DFT results

## low-density non-crystalline InGaZnO4 (mass density 5.53 g/cm³), O atom (bonded to 2 In and 1 Ga; 3.73 Å from the defect) at interstitial H (charge +1; as a hydroxyl; nearest metals In at 2.6 Å, In at 2.7 Å, Zn at 2.8 Å, Zn at 3.0 Å and In at 3.1 Å)
HSE06 on r2SCAN geometries results
remark: such values missed their lab check; a learned potential made the glass
quadrupole coupling C_Q of ¹⁷O: 5.57 MHz

## gaseous Ga(acac), name: (acetylacetonato)gallium
ωB97X-D3(BJ) results
zero-point energy: 3.071 eV

## a-SiO2 with OH:Si = 1:6 (Si36O75H6 cell), reaction Si-O + H2O → Si-OH + H-O of one molecule with one Si-O bond, single typical site, bond length 1.61 Å, target Si coordination: 4 O, leaving O coordination: 2 Si, bond angle at O: 171°, evaluated for the reaction product
r2SCAN+rVV10 results
remark: the glass is a bond-switching model
Bader charge of the attacked Si: 3.26 e
Bader charge of the leaving O: -1.46 e
Bader charge of the molecule's O: -1.44 e
Bader charge of the transferred H: 0.66 e

## Mo3Al (space group Pm-3n, no. 223), H trapped at a vacancy of Mo
PBEsol on rescaled r2SCAN geometries results
remark: not checked against measurements
log10 of the vacancies per host atom needed to trap half of the H (100 °C): -11.9
log10 of the vacancies per host atom needed to trap half of the H (400 °C): -6.7
log10 of the vacancies per host atom needed to trap half of the H (800 °C): -4.3

## the gas-phase reaction Zr(OMe)4 + H2O → Zr(OH)(OMe)3 + MeOH
r2SCAN-D4//PBE0-D3(BJ) results
remark: not checked against measurements
reaction enthalpy at 298 K: 10.4 kJ/mol

## β-gallium oxide (space group C2/m, no. 12), Ca on the Ga site (Ca_Ga), octahedrally coordinated Ga site, charge state -1, 1×10²⁰ defects per cm³, excluding scattering by free carriers, lattice constants a > c > b
PBEsol (partly with r2SCAN force constants) + T-matrix and Boltzmann transport results
remark: the same calculation in r2SCAN missed its lab check on dopants that give free carriers; the defect's scattering is probably a little low
lattice thermal conductivity at 300 K (along a): 11.5 W/(m K)
lattice thermal conductivity at 300 K (along b): 18.9 W/(m K)
lattice thermal conductivity at 300 K (perpendicular to a and b): 15.0 W/(m K)

## rutile SnO2(110) fluorinated to a coverage of 9.3 F atoms/nm², reaction Sn(hfac)3* + F* + Hhfac(g) → Sn(hfac)4* + HF(g) at a top Sn atom (originally bonded to 5 O and 1 F), in-plane supercell area: 1.29 nm2
rev-vdW-DF2//r2SCAN+rVV10 results
remark: not checked against measurements; a state may be metastable; crowded by its periodic images; sensitive to the slab's thickness; the last uptake includes an O atom's return to its site
reaction energy of the ligand's uptake: 1.44 eV

## gallium nitride (GaN), Mg on the Ga site complexed with B on the Ga site (Mg_Ga–B_Ga), charge -1, C1 symmetry, local vibrational mode: the 4th highest of 8, in a phonon gap
DFT-r2SCAN results
share of the mode's kinetic energy (on an N 1.67 Å from the defect's B): 0.20
share of the mode's kinetic energy (on an N 1.59 Å from the defect's B): 0.17
share of the mode's kinetic energy (on an N 1.69 Å from the defect's B): 0.16
share of the mode's kinetic energy (on the defect's B): 0.13
share of the mode's kinetic energy (on an N 1.71 Å from the defect's B): 0.06
share of the mode's kinetic energy (on a nearby Mg): 0.03